SG4 gives KNaSn2Cl6 in R3 a hole mass (harmonic mean over directions) of 1.200 m_e. TASK predicts that NaHTe in P21/m (remark: doubtful) has a hole mass (harmonic mean over directions) of 0.743 m_e.